DFT results

BLYP run on B-vanadium pentoxide (C2/c) finished: calculated maximum gap around the Fermi energy = 1.492 eV, calculated E_LUMO − E_HOMO = 1.492 eV; vs expt.: V2O5 (Pmmn): band gap = 2.34 eV
HSE06 run on chalcopyrite zinc tin phosphide, bismuth-on-phosphorus substitution (Bi_P), 12.5% Bi finished: calculated maximum gap around the Fermi energy = 0.928 eV, calculated E_LUMO − E_HOMO = 0.928 eV; vs expt.: undoped ZnSnP2 (I-42d): band gap = 1.66 eV
mBEEF run on Ag5SnP2Se8 (P1), middle pair finished: calculated maximum gap around the Fermi energy = 1.051 eV, calculated E_LUMO − E_HOMO = 1.051 eV
r2SCAN0 run on MgCd2HgS4 (I-42m), beryllium-on-magnesium substitution (Be_Mg), 1 in 4 finished: calculated maximum gap around the Fermi energy = 3.110 eV, calculated E_LUMO − E_HOMO = 3.110 eV
HSE06 run on α-tungsten trioxide (P4/ncc), iron-on-tungsten substitution (Fe_W), 1 in 8 (remark: doubtful: the cell isn't fully relaxed) finished: calculated maximum gap around the Fermi energy = 0.978 eV, calculated E_LUMO − E_HOMO = 0.000 eV, net spin magnetisation per cell = 4 μB, highest spin magnetic moment among all atomic sites = 2.024 μB; vs expt.: WO3 (P21/c): band gap = 2.6 eV (n-type)
mTASK run on corundum-type In2O3 (R-3c) finished: calculated maximum gap around the Fermi energy = 2.735 eV, calculated E_LUMO − E_HOMO = 2.735 eV; vs expt.: band gap = 3.0 eV (corundum type, approximate)
HSE06 run on Cu3NbSe3Te (R3m), neutral selenium monovacancy (V_Se), 32-atom cell finished: calculated maximum gap around the Fermi energy = 1.719 eV, calculated E_LUMO − E_HOMO = 1.719 eV
HSE06 run on CaSc2O4 (calcium scandate) (I4_1/amd), hydrogen-on-oxygen substitution (H_O), 1 in 16 finished: calculated maximum gap around the Fermi energy = 5.512 eV, calculated E_LUMO − E_HOMO = 0.000 eV